compound & case & method & remark & result \\
\hline
low-density amorphous InGaZnO4 (4.75 g/cm³) & 24 In atoms, pristine, quenched model 5 & LAK on r2SCAN geometries & such values missed their lab check, which had only other elements; a learned potential made the glass & mean size of the quadrupole coupling C_Q of ¹¹⁵In (over all) 229 MHz; mean size of the quadrupole coupling C_Q of ¹¹⁵In (over the 21 bonded to 5 O) 228 MHz; mean size of the quadrupole coupling C_Q of ¹¹⁵In (over the 3 bonded to 6 O) 235 MHz \\
amorphous In-Ga-Zn-O (In:Ga:Zn = 2:3:1) & 24 In atoms, pristine, quenched model 2 & HSE06 on r2SCAN geometries & such values missed their lab check, which had only other elements; a learned potential made the glass & mean size of the quadrupole coupling C_Q of ¹¹⁵In (over all) 201 MHz; mean size of the quadrupole coupling C_Q of ¹¹⁵In (over the 9 bonded to 5 O) 201 MHz; mean size of the quadrupole coupling C_Q of ¹¹⁵In (over the 14 bonded to 6 O) 201 MHz \\
amorphous In-Ga-Zn-O (In:Ga:Zn = 10:1:1) & 60 In atoms, pristine, quenched model 1 & r²SCAN & such values missed their lab check, which had only other elements; a learned potential made the glass & mean size of the quadrupole coupling C_Q of ¹¹⁵In (over all) 191 MHz; mean size of the quadrupole coupling C_Q of ¹¹⁵In (over the 30 bonded to 5 O) 199 MHz; mean size of the quadrupole coupling C_Q of ¹¹⁵In (over the 29 bonded to 6 O) 176 MHz \\
amorphous In-Ga-O with In:Ga = 3:1 & 54 In atoms, pristine, quenched model 1 & HSE06 on r2SCAN geometries & such values missed their lab check, which had only other elements; a learned potential made the glass & mean size of the quadrupole coupling C_Q of ¹¹⁵In (over all) 209 MHz; mean size of the quadrupole coupling C_Q of ¹¹⁵In (over the 20 bonded to 5 O) 199 MHz; mean size of the quadrupole coupling C_Q of ¹¹⁵In (over the 31 bonded to 6 O) 213 MHz \\
amorphous In2O3 & 72 In atoms, defect-free, quenched sample 1 & HSE06 on r2SCAN geometries & such values missed their lab check, which had only other elements; a learned potential made the glass & mean size of the quadrupole coupling C_Q of ¹¹⁵In (over all) 209 MHz; mean size of the quadrupole coupling C_Q of ¹¹⁵In (over the 35 bonded to 5 O) 226 MHz; mean size of the quadrupole coupling C_Q of ¹¹⁵In (over the 35 bonded to 6 O) 194 MHz \\
amorphous In-Ga-Zn-O (In:Ga:Zn = 3:1:2) & without defects & HSE06 on r2SCAN geometries & such values missed their lab check, which had only other elements; a learned potential made the glass & mean size of the quadrupole coupling C_Q of ¹¹⁵In (mean over 7 quenched samples) 218 MHz; mean size of the quadrupole coupling C_Q of ¹¹⁵In (lowest of 7 quenched samples) 204 MHz; mean size of the quadrupole coupling C_Q of ¹¹⁵In (highest of 7 quenched samples) 232 MHz; scatter (1σ) of the mean size of the quadrupole coupling C_Q of ¹¹⁵In (over 7 quenched samples) 12 MHz \\
amorphous In-Ga-Zn-O (In:Ga:Zn = 4:2:3) & 32 In atoms, pristine, quenched model 2 & HSE06 on r2SCAN geometries & such values missed their lab check, which had only other elements; a learned potential made the glass & mean size of the quadrupole coupling C_Q of ¹¹⁵In (over all) 215 MHz; mean size of the quadrupole coupling C_Q of ¹¹⁵In (over the 14 bonded to 5 O) 214 MHz; mean size of the quadrupole coupling C_Q of ¹¹⁵In (over the 16 bonded to 6 O) 202 MHz \\
amorphous In-Ga-Zn-O (In:Ga:Zn = 1:3:2) & 12 In atoms, pristine, quenched model 3 & HSE06 on r2SCAN geometries & such values missed their lab check, which had only other elements; a learned potential made the glass & mean size of the quadrupole coupling C_Q of ¹¹⁵In (over all) 186 MHz; mean size of the quadrupole coupling C_Q of ¹¹⁵In (over the 6 bonded to 5 O) 206 MHz; mean size of the quadrupole coupling C_Q of ¹¹⁵In (over the 6 bonded to 6 O) 166 MHz \\